Within r2SCAN meta-GGA, MnIrCoPb (No. 216) (external pressure of 12 GPa) is found to have a lowest optical phonon frequency at Γ (imaginary shown as negative) of 165.3 cm^-1.
Mo2SiP (Pmn21) was studied in PET-MAD-S 1.6 (machine-learned potential), where its lowest optical phonon frequency at Γ (imaginary shown as negative) equals 156.5 cm^-1.
Within DFT (PBEsol), PoAlGaSe4 (No. 82) is found to have a lowest optical phonon frequency at Γ (imaginary shown as negative) of 77.80 cm^-1, an average electronic part of the relative permittivity of 9.723, a static refractive index n(0) averaged over directions of 3.118 and a n_e − n_o of -0.509.
Ga3Al2As4Sb (No. 44) was studied in DFT (PBEsol), where its lowest optical phonon frequency at Γ (imaginary shown as negative) equals 51.24 cm^-1.
Sc2AlN3 (No. 12) (+0.75% shear, axes [010] and [100]) was studied in HSE06 hybrid DFT, where its lowest optical phonon frequency at Γ (imaginary shown as negative) equals 110.3 cm^-1.
δ′-Ti2N (No. 141) ((001) biaxial strain, ε = -1%) was studied in HSE06 hybrid DFT, where its lowest optical phonon frequency at Γ (imaginary shown as negative) equals 227.3 cm^-1.
Li2SrSe2 (P-3m1) was studied in DFT (PBEsol), where its lowest optical phonon frequency at Γ (imaginary shown as negative) equals 101.0 cm^-1, its directionally averaged lattice thermal conductivity κ_L at 300 K equals 8.290 W/m-K, its phonon thermal conductivity perpendicular to the c-axis at 300 K equals 8.725 W/m-K, its c-axis phonon thermal conductivity κ_ph at T = 300 K equals 7.419 W/m-K, its mean κ_lat of the monoisotopic crystal at T = 300 K equals 8.741 W/m-K and its average electronic part of the relative permittivity equals 4.937.
LiBSe2 (No. 122) (external pressure of 4.5 GPa) was studied in r2SCAN meta-GGA, where its lowest optical phonon frequency at Γ (imaginary shown as negative) equals 95.21 cm^-1, its average electronic part of the relative permittivity equals 5.910, its static refractive index n(0) averaged over directions equals 2.431 and its n_e − n_o equals -0.004.
Within SevenNet-0 (machine-learned potential), IrRhPt10 (No. 139) (external pressure of 3 GPa) is found to have a lowest optical phonon frequency at Γ (imaginary shown as negative) of 43.36 cm^-1.
Ti3ReNi2 (No. 123) was studied in HISS, where its lowest optical phonon frequency at Γ (imaginary shown as negative) equals 103.7 cm^-1.
Sr2CdO3 (No. 139) (external pressure of 4 GPa) was studied in DFT (PBEsol) (remark: doubtful), where its lowest optical phonon frequency at Γ (imaginary shown as negative) equals 77.55 cm^-1.
Within DFT (PBEsol), WCu2 (No. 139) (with the lattice vectors of TaCu2) is found to have a lowest optical phonon frequency at Γ (imaginary shown as negative) of 134.9 cm^-1.
Within HSE06 hybrid DFT, Hf2IrCo3 (No. 166) (remark: doubtful: the cells may be in different spin or electronic states, so their differences needn't come from the stated change) is found to have a lowest optical phonon frequency at Γ (imaginary shown as negative) of 66.06 cm^-1.
Within PET-OMAD-S (machine-learned potential), Si3GeSn2 (I-4m2) is found to have a lowest optical phonon frequency at Γ (imaginary shown as negative) of 60.83 cm^-1.
Li2PtH6 (No. 225) ((001) biaxial strain, ε = +3.6%) was studied in r2SCAN meta-GGA, where its lowest optical phonon frequency at Γ (imaginary shown as negative) equals -138.9 cm^-1, its average electronic part of the relative permittivity equals 3.721, its static refractive index n(0) averaged over directions equals 1.929 and its n_e − n_o equals -0.002.
BaMnAs (No. 129) (with the lattice vectors of BaMnP) was studied in DFT (PBEsol), where its lowest optical phonon frequency at Γ (imaginary shown as negative) equals 64.39 cm^-1.
Within MACE-MPA-0 (machine-learned potential), C3Si7 (No. 160) is found to have a lowest optical phonon frequency at Γ (imaginary shown as negative) of 42.81 cm^-1.
Within PET-OMat-S (machine-learned potential), CdZnGe2Bi4 (No. 82) is found to have a lowest optical phonon frequency at Γ (imaginary shown as negative) of 10.73 cm^-1.
Within DFT (PBEsol), SrPt2ZnAl (No. 119) is found to have a lowest optical phonon frequency at Γ (imaginary shown as negative) of 86.40 cm^-1, a ρ_ab (phonon-limited, 300 K) of 10.87 μΩ·cm, a phonon-limited resistivity along the c axis at 300 K of 11.59 μΩ·cm, a total EPC strength λ of 0.314 and an electronic mean free path at T = 300 K of 12.18 nm.
TaNbMo4 (No. 164) was studied in HSE06 hybrid DFT, where its lowest optical phonon frequency at Γ (imaginary shown as negative) equals 165.5 cm^-1.
VHfCN (No. 119) was studied in DFT (PBEsol), where its lowest optical phonon frequency at Γ (imaginary shown as negative) equals 112.3 cm^-1.
Within SevenNet-l3i5 (machine-learned potential), MnNiP4 (No. 10) is found to have a lowest optical phonon frequency at Γ (imaginary shown as negative) of 102.7 cm^-1.
Within MACE-MPA-0 (machine-learned potential), TaIr5 (C2/m) (on the lattice of TaPt5) is found to have a lowest optical phonon frequency at Γ (imaginary shown as negative) of 65.42 cm^-1.
Within HSE06 hybrid DFT, NaGaSTe (No. 9) (with the lattice vectors of AgGaSTe) is found to have a lowest optical phonon frequency at Γ (imaginary shown as negative) of 31.06 cm^-1.
CoNiCuAl2 (No. 156) (+4.5% shear, axes [0001] and [1-100]) was studied in DFT (PBEsol), where its lowest optical phonon frequency at Γ (imaginary shown as negative) equals 136.3 cm^-1.
In4Al3Sb6As (No. 160) was studied in PET-OMAD-S (machine-learned potential), where its lowest optical phonon frequency at Γ (imaginary shown as negative) equals 22.62 cm^-1.
Within DFT (PBEsol), InAlAsBi (No. 17) is found to have a lowest optical phonon frequency at Γ (imaginary shown as negative) of 27.08 cm^-1.
CdZn4Se4Te (R3m) was studied in CHGNet 0.3.0 (machine-learned potential), where its lowest optical phonon frequency at Γ (imaginary shown as negative) equals 12.07 cm^-1.
Within DFT (PBEsol), PbGe2Te3 (No. 8) (+2% biaxial (001) strain at constant perpendicular cell length) is found to have a lowest optical phonon frequency at Γ (imaginary shown as negative) of 36.16 cm^-1.
Within PET-OMAD-S (machine-learned potential), CsSbO2 (C2/c) is found to have a lowest optical phonon frequency at Γ (imaginary shown as negative) of 38.01 cm^-1.
Within MACE-MPA-0 (machine-learned potential), TaVGe (No. 189) is found to have a lowest optical phonon frequency at Γ (imaginary shown as negative) of 83.49 cm^-1.
Ba4Zn (No. 87) was studied in HSE06 hybrid DFT, where its lowest optical phonon frequency at Γ (imaginary shown as negative) equals 41.27 cm^-1.